First-principles data

Compound	Space group	Functional	Remark	ΔE_mix vs. C2/m YClBr2 and C2/m YClI2 [meV atom⁻¹]
YClIBr	C2	SCAN	doubtful: it includes the strain energy of another functional's geometry	2.110
Y2Cl2I3Br	P1	HISS	doubtful: it includes the strain energy of another functional's geometry	0.845